r2SCAN+rVV10 predicts that the reaction B(CH3)3(g) → B(CH3)2* + CH3* (dissociative adsorption) at the two atoms of one dimer (bare C and bare C) on diamond(001)-2×1 with the rest of the surface covered by H (1.01 nm² cell) has an interatomic distance of the newly created B-C bond in the reaction product of 1.62 angstrom and a C-C bond length of the newly formed bond in the product of 1.54 angstrom.